Calculated properties

C dangling bond (backed by three Si, a C adatom over a second-layer C) with added NH2 near the interface of SiO2 on the polar faces of 4H-SiC, depth 0.4 Å in a-SiO₂ from interface 1, on Si-face 4H-SiC (0001); TASK (remark: one site in one model; a lower structure may be missing; the passivant also bonds to other atoms; the defect moves or rebonds away from this site; the same calculation in HSE06 missed its lab check); (+2/+1) charge transition level above the VBM of 4H-SiC 0.61 eV